Relaxed structures from a DFT study of Al on Si's site at the perfect screw dislocation in SiC (F-43m)

They can include metastable forms and reference structures, such as a clean host or a free molecule. Learned potentials proposed many of the starting structures, and made any amorphous part.

The defect in the dipole's cell (AlC288Si287, charge -1), relaxed in r2SCAN:
576
Lattice="16.3671 -15.1168 1.5399 15.8743 15.1168 -1.5401 0 0 12.3218" pbc="T T T"
Si 23.153 7.871 -0.749
C 10.642 7.187 -0.562
C 21.36 7.28 -0.593
C 19.575 4.778 -0.451
Si 10.644 5.304 -0.514
Si 12.423 7.83 -0.46
Si 19.55 10.426 -0.461
C 14.235 4.708 -0.38
Si 16.012 5.356 -0.376
C 16 7.246 -0.41
Si 17.779 7.893 -0.441
C 12.42 9.715 -0.431
C 17.769 9.783 -0.399
Si 14.193 10.366 -0.364
Si 14.266 2.82 -0.27
C 14.175 12.251 -0.253
Si 15.936 12.911 -0.223
C 10.921 -0.392 0.05
Si 17.872 0.329 -0.031
Si 31.343 0.307 0.017
C 15.882 14.797 -0.029
Si 4.423 0.37 0.068
C 19.769 -2.809 0.314
Si 10.877 -2.281 0.297
C 4.374 2.25 0.298
Si 27.684 2.779 0.322
Si 21.541 -2.135 0.358
C 25.908 2.116 0.41
C 9.127 -2.99 0.524
Si 6.147 2.869 0.505
Si 9.095 -4.818 0.601
C 6.143 4.755 0.585
C 23.403 -5.35 0.675
Si 24.063 5.35 0.692
C 24.068 7.238 0.737
C 7.284 -5.36 0.84
Si 7.938 5.34 0.819
C 7.944 7.226 0.777
Si 25.186 -4.742 0.916
C 22.271 4.799 0.916
Si 9.738 7.828 0.933
C 25.171 -2.823 0.993
Si 22.244 2.933 0.994
Si 20.463 7.907 0.985
C 20.46 9.8 1.033
Si 5.422 -2.136 1.144
C 8.27 -0.462 1.122
C 9.805 2.144 1.078
C 11.552 4.683 1.071
Si 13.333 5.326 1.136
Si 18.686 5.386 1.108
C 13.322 7.213 1.098
C 18.678 7.276 1.083
Si 15.101 7.86 1.132
Si 11.517 10.343 1.094
C 3.65 -2.797 1.2
Si 26.956 -2.252 1.214
C 20.495 2.342 1.192
Si 11.577 2.794 1.181
C 16.908 4.738 1.172
C 15.09 9.748 1.168
Si 16.865 10.398 1.168
C 15.164 2.194 1.307
Si 16.936 2.846 1.28
C 16.837 12.285 1.282
C 26.859 -0.376 1.453
C 18.675 -0.326 1.539
Si 1.753 0.34 1.548
Si 9.948 0.265 1.464
Si 15.225 0.305 1.513
Si 28.656 0.279 1.542
Al 20.49 0.366 1.464
C 13.469 -0.351 1.559
C 5.318 -0.255 1.576
C 15.412 -12.922 1.747
Si 13.518 -2.236 1.749
Si 17.176 -12.265 1.771
C 17.073 -2.848 1.772
Si 18.839 -2.164 1.784
C 28.603 2.161 1.807
Si 3.475 2.877 1.841
C 17.155 -10.379 1.878
Si 13.573 -9.796 1.915
Si 18.931 -9.732 1.942
Si 15.344 -7.259 1.92
C 15.331 -5.376 1.884
Si 17.107 -4.722 1.884
C 11.753 -2.889 1.853
C 11.792 -10.443 1.979
C 13.565 -7.908 1.955
C 18.926 -7.846 1.969
C 20.707 -5.317 2.02
Si 11.764 -4.773 1.959
Si 8.181 -2.25 2.01
Si 9.984 -7.285 2.121
Si 20.709 -7.204 2.067
C 9.986 -5.406 2.121
C 22.512 -2.796 2.06
Si 6.998 0.445 2.107
C 7.053 2.309 2.098
Si 24.971 2.796 2.094
Si 22.499 -4.689 2.15
C 24.979 4.693 2.159
Si 23.155 7.878 2.331
Si 6.377 -4.695 2.443
C 8.859 4.696 2.433
C 26.107 -5.411 2.473
C 6.385 -2.793 2.538
Si 23.105 0.426 2.496
C 23.17 2.3 2.489
Si 8.86 2.804 2.497
Si 21.36 5.393 2.497
C 10.637 7.205 2.519
C 21.362 7.281 2.492
Si 24.302 -2.249 2.582
C 19.576 4.776 2.648
Si 10.646 5.315 2.566
Si 12.421 7.837 2.62
Si 17.778 7.89 2.641
C 12.413 9.723 2.649
Si 19.548 10.42 2.619
C 27.877 -2.889 2.739
Si 19.604 2.881 2.729
C 14.231 4.703 2.701
Si 16.01 5.353 2.704
C 15.999 7.242 2.671
C 17.768 9.779 2.681
Si 14.188 10.369 2.717
Si 2.728 -2.175 2.806
Si 29.639 -2.236 2.843
C 12.48 2.16 2.784
C 17.831 2.227 2.839
Si 14.258 2.813 2.811
C 14.165 12.257 2.828
Si 15.93 12.912 2.86
C 29.597 -0.35 3.032
Si 12.534 0.278 3.048
Si 17.866 0.329 3.034
C 10.729 -0.376 3.135
C 2.631 -0.291 3.056
C 16.11 -0.322 3.09
C 21.493 -0.3 3.103
Si 26.073 0.264 3.126
Si 31.347 0.308 3.079
Si 4.365 0.36 3.141
C 15.868 14.799 3.056
C 18.077 -12.89 3.289
Si 14.501 -12.301 3.32
C 14.415 -2.868 3.306
Si 16.181 -2.207 3.274
C 14.477 -10.413 3.431
Si 16.254 -9.761 3.427
Si 14.438 -4.752 3.416
C 19.772 -2.802 3.394
Si 10.834 -2.252 3.377
C 4.372 2.251 3.379
Si 27.695 2.794 3.412
C 19.828 -10.357 3.489
C 16.245 -7.875 3.461
Si 12.668 -7.286 3.513
Si 18.025 -7.225 3.492
C 12.664 -5.402 3.484
C 18.015 -5.34 3.451
Si 19.797 -4.686 3.513
Si 21.555 -2.136 3.465
C 24.408 -0.466 3.464
C 25.927 2.144 3.513
Si 10.891 -9.811 3.567
Si 21.608 -9.725 3.63
C 10.889 -7.927 3.615
C 21.608 -7.846 3.641
C 9.045 -2.82 3.6
Si 6.136 2.924 3.596
Si 9.065 -4.744 3.679
C 6.139 4.783 3.673
Si 23.4 -7.246 3.801
C 23.406 -5.366 3.756
Si 24.054 5.335 3.77
C 24.062 7.228 3.814
C 7.279 -5.344 3.922
Si 7.942 5.346 3.902
C 7.944 7.23 3.86
Si 25.215 -4.819 3.993
C 22.262 4.753 4.003
Si 9.738 7.829 4.032
C 25.252 -2.994 4.07
Si 22.264 2.859 4.079
Si 20.457 7.905 4.066
C 20.452 9.792 4.116
Si 5.423 -2.158 4.222
C 9.785 2.116 4.18
C 11.546 4.674 4.151
Si 13.33 5.322 4.215
Si 18.682 5.385 4.189
C 13.32 7.211 4.176
C 18.674 7.274 4.166
Si 15.1 7.86 4.211
C 15.091 9.748 4.246
Si 11.516 10.34 4.187
Si 16.866 10.4 4.247
C 3.649 -2.808 4.279
Si 26.997 -2.281 4.295
C 20.492 2.245 4.284
Si 11.567 2.78 4.268
C 16.906 4.737 4.254
C 15.162 2.194 4.386
Si 16.934 2.847 4.356
C 16.841 12.288 4.36
C 27.049 -0.393 4.542
Si 20.552 0.355 4.524
C 13.464 -0.355 4.61
C 5.259 -0.29 4.633
C 18.778 -0.288 4.615
Si 1.75 0.34 4.639
Si 15.216 0.305 4.577
Si 28.74 0.278 4.627
Si 6.98 0.417 4.623
Si 9.901 0.24 4.722
C 15.412 -12.923 4.824
Si 17.177 -12.267 4.849
Si 13.513 -2.24 4.818
C 11.748 -2.896 4.911
C 17.085 -2.831 4.854
Si 18.857 -2.168 4.865
C 28.622 2.163 4.887
Si 3.474 2.877 4.925
C 17.155 -10.381 4.958
Si 13.576 -9.79 4.998
Si 18.93 -9.734 5.022
C 13.568 -7.903 5.038
C 18.924 -7.85 5.049
Si 15.347 -7.255 5.002
C 15.337 -5.369 4.967
Si 11.761 -4.779 5.027
Si 17.114 -4.716 4.965
C 11.799 -10.433 5.064
Si 20.707 -7.213 5.146
C 20.701 -5.33 5.099
C 22.495 -2.836 5.128
C 24.389 -0.474 5.141
Si 9.98 -7.292 5.182
C 9.981 -5.41 5.17
Si 22.491 -4.713 5.229
C 7.043 2.24 5.157
Si 24.956 2.794 5.176
C 24.968 4.691 5.241
Si 8.174 -2.302 5.267
Si 23.151 7.867 5.411
Si 6.366 -4.71 5.532
Si 24.295 -2.305 5.487
C 8.85 4.688 5.512
C 26.105 -5.41 5.585
C 6.366 -2.821 5.641
C 8.262 -0.472 5.608
C 23.162 2.239 5.593
Si 8.84 2.796 5.576
Si 10.644 5.304 5.647
Si 21.358 5.391 5.569
C 10.642 7.187 5.598
C 21.359 7.274 5.568
C 19.579 4.759 5.719
Si 12.423 7.83 5.701
Si 17.778 7.893 5.721
C 12.42 9.715 5.729
Si 19.55 10.425 5.7
C 27.874 -2.895 5.843
Si 19.595 2.869 5.819
C 14.234 4.708 5.782
Si 16.011 5.356 5.784
C 15.999 7.245 5.752
C 17.769 9.783 5.763
Si 14.193 10.366 5.797
Si 2.733 -2.169 5.885
Si 29.635 -2.239 5.936
C 12.498 2.164 5.866
C 17.826 2.225 5.92
Si 14.265 2.821 5.891
C 14.175 12.251 5.907
Si 15.936 12.911 5.938
Si 26.02 0.238 6.029
C 29.596 -0.354 6.145
C 2.661 -0.285 6.14
C 21.377 -0.293 6.135
Si 12.615 0.278 6.127
Si 17.872 0.337 6.111
Si 23.096 0.412 6.123
C 15.883 14.797 6.132
C 10.92 -0.393 6.212
C 16.11 -0.32 6.158
Si 31.343 0.307 6.178
Si 4.423 0.37 6.229
C 18.075 -12.89 6.371
Si 14.509 -12.295 6.402
C 14.409 -2.861 6.385
Si 16.178 -2.204 6.353
C 14.482 -10.41 6.511
Si 16.256 -9.759 6.508
C 16.247 -7.874 6.542
C 18.016 -5.341 6.532
Si 14.435 -4.748 6.496
C 19.771 -2.811 6.478
Si 10.876 -2.282 6.459
Si 21.547 -2.158 6.538
C 4.374 2.249 6.459
Si 27.685 2.779 6.483
C 19.828 -10.356 6.571
Si 10.884 -9.807 6.647
Si 12.664 -7.282 6.594
Si 18.025 -7.225 6.572
C 12.657 -5.395 6.565
Si 19.797 -4.695 6.595
C 25.907 2.116 6.571
Si 21.607 -9.718 6.721
C 10.88 -7.914 6.696
C 21.609 -7.838 6.726
C 9.126 -2.992 6.685
Si 6.147 2.869 6.666
C 6.143 4.754 6.746
C 23.403 -5.351 6.838
Si 9.094 -4.82 6.762
Si 23.404 -7.239 6.885
Si 24.06 5.342 6.853
C 7.944 7.225 6.938
C 24.064 7.231 6.898
C 7.283 -5.364 7.001
Si 7.939 5.338 6.98
Si 25.187 -4.744 7.077
C 22.258 4.783 7.078
Si 9.738 7.827 7.094
Si 20.462 7.905 7.146
C 25.17 -2.823 7.155
C 9.804 2.143 7.239
Si 22.255 2.919 7.154
C 11.552 4.683 7.232
C 18.678 7.272 7.243
C 20.459 9.798 7.194
Si 5.422 -2.137 7.305
C 8.269 -0.462 7.283
Si 11.577 2.795 7.342
C 16.908 4.737 7.333
Si 13.332 5.326 7.297
Si 18.686 5.381 7.269
C 13.322 7.214 7.259
Si 15.1 7.861 7.293
C 15.09 9.748 7.329
Si 11.518 10.343 7.255
Si 16.864 10.399 7.329
C 3.649 -2.798 7.361
Si 26.955 -2.252 7.376
C 20.489 2.252 7.369
Si 16.933 2.847 7.442
C 16.837 12.286 7.443
C 15.164 2.194 7.468
C 26.856 -0.376 7.615
Si 9.946 0.265 7.625
Si 20.486 0.358 7.616
C 13.471 -0.351 7.72
C 5.318 -0.256 7.737
C 18.748 -0.292 7.699
Si 1.753 0.341 7.709
Si 15.227 0.307 7.675
Si 28.655 0.279 7.704
C 15.411 -12.922 7.907
Si 17.176 -12.265 7.932
C 17.083 -2.833 7.932
Si 13.519 -2.236 7.911
Si 18.852 -2.173 7.95
C 17.155 -10.379 8.039
C 15.335 -5.37 8.045
Si 17.113 -4.718 8.045
C 11.754 -2.889 8.014
C 28.602 2.161 7.968
Si 3.475 2.877 8.002
C 11.792 -10.443 8.14
Si 13.573 -9.795 8.076
Si 18.931 -9.732 8.103
C 13.566 -7.906 8.116
C 18.926 -7.846 8.13
Si 15.346 -7.256 8.081
Si 11.764 -4.774 8.12
Si 20.71 -7.205 8.229
C 20.707 -5.318 8.182
C 22.509 -2.796 8.223
Si 8.18 -2.251 8.171
Si 9.983 -7.288 8.282
C 9.984 -5.408 8.282
Si 22.5 -4.694 8.315
Si 6.998 0.444 8.268
C 7.053 2.308 8.259
Si 24.977 2.801 8.256
C 24.979 4.694 8.32
Si 23.154 7.877 8.492
C 26.108 -5.411 8.634
Si 6.376 -4.697 8.604
Si 23.117 0.441 8.643
C 8.859 4.696 8.594
C 6.385 -2.794 8.699
Si 24.303 -2.25 8.745
C 23.174 2.307 8.651
Si 8.86 2.804 8.658
Si 10.646 5.315 8.727
Si 21.361 5.391 8.661
C 10.637 7.204 8.68
C 21.362 7.278 8.652
C 19.581 4.763 8.801
C 15.998 7.242 8.831
Si 12.421 7.837 8.781
Si 17.777 7.891 8.8
C 12.413 9.723 8.81
C 17.768 9.779 8.841
Si 19.548 10.42 8.779
C 27.878 -2.89 8.899
C 12.48 2.16 8.945
Si 19.598 2.874 8.912
C 14.231 4.703 8.862
Si 16.009 5.353 8.865
Si 14.188 10.37 8.878
Si 2.728 -2.175 8.967
Si 29.64 -2.236 9.003
C 17.829 2.227 9.003
Si 14.257 2.814 8.973
C 14.166 12.257 8.989
Si 15.93 12.913 9.02
C 29.598 -0.35 9.192
C 2.631 -0.291 9.217
C 16.125 -0.32 9.242
C 21.436 -0.253 9.165
Si 12.533 0.278 9.208
Si 17.876 0.339 9.211
Si 31.347 0.308 9.239
C 15.868 14.799 9.216
C 10.728 -0.376 9.295
Si 26.069 0.265 9.288
Si 4.365 0.36 9.302
C 18.077 -12.89 9.45
Si 16.184 -2.205 9.438
Si 14.501 -12.301 9.481
C 14.419 -2.865 9.466
Si 10.834 -2.252 9.538
C 4.372 2.251 9.54
C 14.478 -10.412 9.592
Si 16.254 -9.76 9.588
C 16.246 -7.873 9.622
C 12.666 -5.401 9.645
C 18.017 -5.337 9.613
Si 14.44 -4.75 9.577
C 19.772 -2.797 9.557
Si 21.547 -2.129 9.619
C 24.396 -0.464 9.629
Si 27.695 2.794 9.573
C 19.828 -10.357 9.65
Si 10.892 -9.809 9.728
Si 12.669 -7.285 9.674
Si 18.026 -7.223 9.653
Si 19.799 -4.687 9.677
C 25.927 2.144 9.674
Si 21.608 -9.725 9.791
C 10.889 -7.926 9.776
C 21.608 -7.846 9.802
Si 9.064 -4.745 9.84
C 9.044 -2.82 9.761
Si 6.136 2.924 9.757
C 6.139 4.783 9.834
C 23.408 -5.369 9.915
Si 24.056 5.338 9.933
Si 23.401 -7.248 9.962
C 7.945 7.23 10.021
C 24.063 7.23 9.975
C 7.279 -5.345 10.082
Si 7.942 5.345 10.063
Si 25.216 -4.819 10.154
C 25.252 -2.992 10.23
Si 22.266 2.866 10.248
C 22.264 4.757 10.165
Si 9.738 7.829 10.193
Si 20.458 7.906 10.227
C 9.785 2.116 10.341
C 11.546 4.674 10.312
Si 18.682 5.388 10.348
C 13.32 7.211 10.337
C 18.675 7.276 10.321
C 20.452 9.793 10.276
Si 11.516 10.34 10.348
C 3.649 -2.808 10.439
Si 5.423 -2.158 10.383
Si 11.568 2.78 10.429
C 16.907 4.738 10.413
Si 13.33 5.322 10.377
Si 15.1 7.86 10.372
C 15.091 9.748 10.407
Si 16.866 10.4 10.408
Si 26.998 -2.28 10.455
C 15.162 2.194 10.545
C 20.494 2.251 10.45
Si 16.934 2.847 10.525
C 16.841 12.288 10.52
C 27.051 -0.393 10.699
Si 15.219 0.305 10.736
Si 20.554 0.362 10.692
C 13.466 -0.354 10.765
C 5.259 -0.29 10.794
C 18.779 -0.283 10.775
Si 1.75 0.34 10.8
Si 28.741 0.279 10.786
Si 6.979 0.418 10.784
Si 9.901 0.241 10.882
C 15.412 -12.922 10.984
Si 17.177 -12.266 11.01
C 17.086 -2.829 11.016
Si 13.514 -2.239 10.979
Si 18.857 -2.163 11.034
C 28.622 2.163 11.047
C 17.155 -10.381 11.119
C 15.337 -5.368 11.128
Si 17.115 -4.714 11.128
C 11.748 -2.895 11.071
Si 3.474 2.877 11.085
C 11.799 -10.433 11.225
Si 13.577 -9.79 11.159
Si 18.93 -9.734 11.182
C 13.569 -7.903 11.198
C 18.924 -7.85 11.209
Si 15.347 -7.254 11.163
Si 11.762 -4.778 11.188
Si 9.981 -7.29 11.344
Si 20.707 -7.212 11.307
C 9.981 -5.409 11.331
C 20.702 -5.329 11.26
C 22.496 -2.837 11.278
C 24.401 -0.47 11.307
C 7.043 2.24 11.317
Si 24.954 2.796 11.341
Si 22.492 -4.713 11.385
Si 8.174 -2.301 11.428
C 24.971 4.694 11.402
Si 24.295 -2.3 11.648
C 26.105 -5.41 11.746
Si 6.366 -4.709 11.693
Si 8.84 2.796 11.737
C 8.85 4.689 11.673
Si 21.359 5.398 11.733
C 6.367 -2.821 11.801
C 8.263 -0.471 11.769
C 23.166 2.243 11.755
C 27.874 -2.895 12.003
Si 2.733 -2.169 12.046
C 12.499 2.163 12.026
Si 19.6 2.889 11.992
Si 29.636 -2.239 12.096
C 17.828 2.225 12.082
C 21.417 -0.319 12.206
Si 26.023 0.239 12.189
C 29.596 -0.353 12.305
C 2.661 -0.285 12.301
C 16.1 -0.319 12.31
Si 12.617 0.278 12.286
Si 23.091 0.408 12.276
C 18.075 -12.89 12.532
C 14.407 -2.862 12.546
Si 16.176 -2.203 12.517
Si 14.509 -12.295 12.562
C 14.482 -10.41 12.672
C 19.828 -10.356 12.732
Si 16.256 -9.76 12.669
C 16.247 -7.875 12.702
Si 18.026 -7.225 12.733
C 12.656 -5.395 12.726
C 18.016 -5.342 12.693
Si 14.434 -4.748 12.658
Si 10.885 -9.806 12.808
Si 12.665 -7.282 12.755
Si 19.797 -4.69 12.756
Si 21.607 -9.717 12.882
C 10.881 -7.913 12.857
C 21.609 -7.838 12.886
Si 23.403 -7.238 13.045
